Computed values

When a substitutional nitrogen impurity at the oxygen site paired with a substitutional titanium impurity at the hafnium site (N_{O}–Ti_{Hf}) in ordered Hf₀.₅Zr₀.₅O₂ (Pc, #7) (polar orthorhombic phase, Hf and Zr in alternate (001) planes, charge 0, spin 1/2, on the O site with 2 Hf and 1 Zr at a mean 2.11 Å, about C1 symmetry, nucleus: Ti with 1 N at 1.94 Å and 6 O at 2.02 to 2.32 Å, part of the defect, 1.94 Å from the atom with the most spin) is calculated with PBEsol on HSE06 geometries (remark: transition-metal guests' couplings missed their lab check; this charge is never the stable one), the isotropic hyperfine parameter a for ⁴⁷Ti is 3.47 MHz and the dipolar hyperfine constant T for ⁴⁷Ti (A∥ = a_iso + 2T) is -0.47 MHz.
We ran PBEsol on HSE06 geometries on Ti on Al's site next to interstitial H in wurtzite AlN (P63mc) (charge -2, spin 1, about Cs symmetry, nucleus: Ti with 1 H at 1.76 Å and 4 N at 2.11 to 2.19 Å, part of the defect and with the most spin) (remark: transition-metal guests' couplings missed their lab check; much of the isotropic part may be the PAW potential's error; the orbital term is left out, and may be large) and found that its isotropic hyperfine parameter a for ⁴⁷Ti is 21.7 MHz.
When a substitutional rhodium impurity at the titanium site (Rh_{Ti}) in rutile (titanium dioxide) (charge +2, spin 3/2, about C2 symmetry, nucleus: Ti with 6 O at 1.80 to 2.19 Å, 3.07 Å from the atom with the most spin, mean of 2 alike) is calculated with HSE06 (remark: hardly checked against measurements for such a metal; the ground state is unsure), the isotropic hyperfine parameter a for ⁴⁷Ti is -2.15 MHz and the dipolar hyperfine constant T for ⁴⁷Ti (A∥ = a_iso + 2T) is -0.58 MHz.
We ran PBEsol on HSE06 geometries on titanium in an interstitial position (Tiᵢ) in gallium arsenide (charge +1, spin 3/2, about Td symmetry, nucleus: Ti with 4 Ga at 2.63 Å and 6 As at 2.85 Å, part of the defect and with the most spin) (remark: transition-metal guests' couplings missed their lab check; much of the isotropic part may be the PAW potential's error; the orbital term is left out, and may be large) and found that its isotropic hyperfine parameter a for ⁴⁷Ti is 14.4 MHz.
We ran HSE06 on a substitutional titanium impurity at the silicon site paired with oxygen in an interstitial position (Ti_{Si}–Oᵢ) in 4H-silicon carbide (4H polytype, charge -1, spin 1/2, on the quasi-cubic site of Si, about Cs symmetry, nucleus: Ti with 1 O at 1.95 Å and 4 C at 2.03 to 2.08 Å, part of the defect and with the most spin) (remark: transition-metal guests' couplings missed their lab check; this charge is never the stable one; sensitive to the k-mesh; much of the isotropic part may be the PAW potential's error; rough, as it's sensitive to the k-mesh; the orbital term is left out, and may be large) and found that its isotropic hyperfine parameter a for ⁴⁷Ti is 6.12 MHz.
When a substitutional titanium impurity at the hafnium site paired with hydrogen in an interstitial position (Ti_{Hf}–Hᵢ) in hafnon (hafnium silicate) (charge 0, spin 1/2, about C1 symmetry, nucleus: Ti with 8 O at 2.03 to 2.33 Å, part of the defect and with the most spin) is calculated with HSE06 (remark: transition-metal guests' couplings missed their lab check; much of the isotropic part may be the PAW potential's error; the orbital term is left out, and may be large), the isotropic hyperfine parameter a for ⁴⁷Ti is 47.1 MHz.
We ran r2SCAN on HSE06 geometries on a substitutional gold impurity at the titanium site (Au_{Ti}) in tetragonal STO (I4/mcm, #140) (charge -2, spin 1/2, about C1 symmetry, nucleus: Ti with 6 O at 1.84 to 2.09 Å, 3.92 Å from the atom with the most spin) (remark: hardly checked against measurements for such a metal; this charge is never the stable one; some of the distortion may be the host's own; in a test radical the isotropic part was over 25% off the all-electron value) and found that its isotropic hyperfine parameter a for ⁴⁷Ti is -7.98 MHz and its dipolar hyperfine constant T for ⁴⁷Ti (A∥ = a_iso + 2T) is -1.55 MHz.